{"formula": "Ru(cyclo[C(C(CH3)2)CHCHC(CH3)CHCH])(chd) adsorbed on Ru(0001)", "case": "chd: 1,3-cyclohexadiene", "xc": "rev-vdW-DF2", "remark": "a bond is so stretched that an adsorbate may be little more than its pieces; some starts fell apart, so it may be short-lived", "shortest bond from adsorbate Ru to surface Ru [angstrom]": 2.52, "d(C_ads–Ru_surf), shortest [angstrom]": 2.14, "largest C-C bond length inside the adsorbate [angstrom]": 1.53, "length of the Ru–H bond in the adsorbed state [angstrom]": 1.88, "length of the C–H bond in the adsorbed state [angstrom]": 1.16, "longest intra-adsorbate Ru-C bond length [angstrom]": 2.21}